DFT results

* CPd2 (space group Cmcm, #63): DFT (r2SCAN) formation energy 0.10 eV per atom
* Cr2Re4O16(O2)·12H2O (space group P-1, #2): r2SCAN+rVV10 formation energy -1.34 eV per atom
* Bi3Ni3Ti2 (space group P4/mmm, #123): r2SCAN+rVV10 formation energy -0.14 eV per atom
* NiGe4 (space group P-3m1): DFT (r2SCAN) formation energy -0.05 eV per atom